First-principles data

crystal  case  functional  remark  work of separation for cleavage within the Ir, with its interfacial layer left attached [J m-2]
coincidence interface of Ir(111) with two sheets of graphene  supercell with 13:16 surface unit cells, rotation angle 13.9°, in-plane strains in graphene of -0.5% and -0.5%  RPBE+D4  not checked against measurements; an idealized interface; its dispersion energy is unsure; its electronic or magnetic state is unsure  7.27
coincidence interface of Ir(111) with Al-terminated α-Al2O3(0001)  coincidence-site match of 3:1 surface cells, θ = 30°, Al2O3 strain -1.1%, -1.1%  r²SCAN  not checked against measurements; an idealized interface  5.02